Calculated properties

Task: estimate the scalar-relativistic r2SCAN result for the Ne + Kr system (two neutral atoms in free space) (lowest-lying electronic state obtained).
Answer: energy of the next electron configuration found above the lowest (0.3 Å apart) 0.65 eV and energy of the next electron configuration found above the lowest (0.35 Å apart) 0.40 eV

Task: estimate the scalar-relativistic r2SCAN result for the N + Ca system (two neutral atoms in free space) (lowest-lying electronic state obtained) (remark: the basis may hold a barely bound electron too tightly).
Answer: energy of the next electron configuration found above the lowest (0.5 Å apart) 0.31 eV

Q: What does scalar-relativistic r2SCAN give for an isolated pair of neutral O and Nb atoms (lowest electronic state found)?
A: The energy of the next electron configuration found above the lowest (0.6 Å apart) is 0.09 eV, the energy of the next electron configuration found above the lowest (0.7 Å apart) is 0.78 eV, the energy of the next electron configuration found above the lowest (0.8 Å apart) is 0.28 eV, the energy of the next electron configuration found above the lowest (0.9 Å apart) is 0.89 eV and the energy of the next electron configuration found above the lowest (1 Å apart) is 0.95 eV.

Q: What does scalar-relativistic r2SCAN give for the Sb + Bi system (two neutral atoms in free space) (lowest-lying electronic state obtained)?
A: The energy of the next electron configuration found above the lowest (0.45 Å apart) is 0.01 eV, the energy of the next electron configuration found above the lowest (0.5 Å apart) is 0.29 eV, the energy of the next electron configuration found above the lowest (0.6 Å apart) is 0.08 eV, the energy of the next electron configuration found above the lowest (0.7 Å apart) is 0.29 eV, the energy of the next electron configuration found above the lowest (0.8 Å apart) is 0.32 eV and the energy of the next electron configuration found above the lowest (0.9 Å apart) is 0.30 eV.

Task: estimate the scalar-relativistic r2SCAN result for an isolated pair of neutral Sb and La atoms (lowest electronic state found).
Answer: energy of the next electron configuration found above the lowest (1.8 Å apart) 0.05 eV, energy of the next electron configuration found above the lowest (2 Å apart) 0.45 eV, energy of the next electron configuration found above the lowest (2.2 Å apart) 0.23 eV, energy of the next electron configuration found above the lowest (2.4 Å apart) 0.49 eV and energy of the next electron configuration found above the lowest (2.6 Å apart) 0.59 eV

Q: What does scalar-relativistic r2SCAN give for an isolated pair of neutral K and Mo atoms (lowest electronic state found)?
A: The energy of the next electron configuration found above the lowest (1 Å apart) is 0.46 eV, the energy of the next electron configuration found above the lowest (1.1 Å apart) is 0.02 eV, the energy of the next electron configuration found above the lowest (1.2 Å apart) is 0.50 eV, the energy of the next electron configuration found above the lowest (1.3 Å apart) is 0.53 eV, the energy of the next electron configuration found above the lowest (1.4 Å apart) is 0.21 eV and the energy of the next electron configuration found above the lowest (1.5 Å apart) is 0.06 eV.

Task: estimate the scalar-relativistic r2SCAN result for the B + N system (two neutral atoms in free space) (lowest-lying electronic state obtained).
Answer: energy of the next electron configuration found above the lowest (0.07 Å apart) 0.81 eV, energy of the next electron configuration found above the lowest (0.15 Å apart) 0.13 eV and energy of the next electron configuration found above the lowest (1.1 Å apart) 0.38 eV

Q: What does scalar-relativistic r2SCAN give for the Li + Na system (two neutral atoms in free space) (lowest-lying electronic state obtained)?
A: The energy of the next electron configuration found above the lowest (1.8 Å apart) is 0.92 eV.

Task: estimate the scalar-relativistic r2SCAN result for the N + Se system (two neutral atoms in free space) (lowest-lying electronic state obtained).
Answer: energy of the next electron configuration found above the lowest (0.15 Å apart) 0.95 eV, energy of the next electron configuration found above the lowest (0.2 Å apart) 0.51 eV, energy of the next electron configuration found above the lowest (0.25 Å apart) 0.29 eV, energy of the next electron configuration found above the lowest (0.3 Å apart) 0.58 eV, energy of the next electron configuration found above the lowest (0.35 Å apart) 0.42 eV and energy of the next electron configuration found above the lowest (0.4 Å apart) 0.20 eV

Q: What does scalar-relativistic r2SCAN give for an isolated pair of neutral Ne and Sr atoms (lowest electronic state found)?
A: The energy of the next electron configuration found above the lowest (0.25 Å apart) is 0.56 eV, the energy of the next electron configuration found above the lowest (0.3 Å apart) is 0.59 eV, the energy of the next electron configuration found above the lowest (0.35 Å apart) is 0.85 eV, the energy of the next electron configuration found above the lowest (0.4 Å apart) is 0.84 eV, the energy of the next electron configuration found above the lowest (0.45 Å apart) is 0.83 eV and the energy of the next electron configuration found above the lowest (0.5 Å apart) is 0.82 eV.

Q: What does scalar-relativistic r2SCAN give for the Zn + Tc system (two neutral atoms in free space) (lowest-lying electronic state obtained)?
A: The energy of the next electron configuration found above the lowest (1.2 Å apart) is 0.40 eV, the energy of the next electron configuration found above the lowest (1.3 Å apart) is 0.83 eV, the energy of the next electron configuration found above the lowest (1.4 Å apart) is 0.01 eV, the energy of the next electron configuration found above the lowest (1.5 Å apart) is 0.69 eV, the energy of the next electron configuration found above the lowest (1.8 Å apart) is 0.58 eV and the energy of the next electron configuration found above the lowest (2 Å apart) is 0.06 eV.

Task: estimate the scalar-relativistic r2SCAN result for the H + Zn system (two neutral atoms in free space) (lowest-lying electronic state obtained).
Answer: energy of the next electron configuration found above the lowest (0.05 Å apart) 0.19 eV, energy of the next electron configuration found above the lowest (0.07 Å apart) 0.20 eV, energy of the next electron configuration found above the lowest (0.1 Å apart) 0.19 eV, energy of the next electron configuration found above the lowest (0.125 Å apart) 0.21 eV, energy of the next electron configuration found above the lowest (0.15 Å apart) 0.24 eV and energy of the next electron configuration found above the lowest (0.2 Å apart) 0.33 eV

Q: What does scalar-relativistic r2SCAN give for the P + Ir system (two neutral atoms in free space) (lowest-lying electronic state obtained)?
A: The energy of the next electron configuration found above the lowest (1.1 Å apart) is 0.65 eV, the energy of the next electron configuration found above the lowest (1.2 Å apart) is 0.55 eV, the energy of the next electron configuration found above the lowest (1.8 Å apart) is 0.81 eV and the energy of the next electron configuration found above the lowest (2 Å apart) is 0.26 eV.

Q: What does scalar-relativistic r2SCAN give for the Si + Se system (two neutral atoms in free space) (lowest-lying electronic state obtained)?
A: The energy of the next electron configuration found above the lowest (0.3 Å apart) is 0.69 eV, the energy of the next electron configuration found above the lowest (0.35 Å apart) is 0.23 eV, the energy of the next electron configuration found above the lowest (0.4 Å apart) is 0.65 eV, the energy of the next electron configuration found above the lowest (0.45 Å apart) is 0.15 eV, the energy of the next electron configuration found above the lowest (0.5 Å apart) is 0.04 eV and the energy of the next electron configuration found above the lowest (0.6 Å apart) is 0.03 eV.

Q: What does scalar-relativistic r2SCAN give for an isolated pair of neutral Fe and Ba atoms (lowest electronic state found)?
A: The energy of the next electron configuration found above the lowest (0.3 Å apart) is 0.11 eV, the energy of the next electron configuration found above the lowest (0.4 Å apart) is 0.96 eV, the energy of the next electron configuration found above the lowest (0.45 Å apart) is 0.69 eV, the energy of the next electron configuration found above the lowest (0.5 Å apart) is 0.36 eV, the energy of the next electron configuration found above the lowest (0.6 Å apart) is 0.49 eV and the energy of the next electron configuration found above the lowest (1.5 Å apart) is 0.64 eV.

Task: estimate the scalar-relativistic r2SCAN result for a neutral Li atom interacting with a second neutral Li atom in vacuum (lowest-lying electronic state obtained).
Answer: energy of the next electron configuration found above the lowest (0.4 Å apart) 0.27 eV, energy of the next electron configuration found above the lowest (0.45 Å apart) 0.10 eV, energy of the next electron configuration found above the lowest (0.5 Å apart) 0.02 eV, energy of the next electron configuration found above the lowest (0.6 Å apart) 0.21 eV, energy of the next electron configuration found above the lowest (0.7 Å apart) 0.31 eV and energy of the next electron configuration found above the lowest (0.8 Å apart) 0.36 eV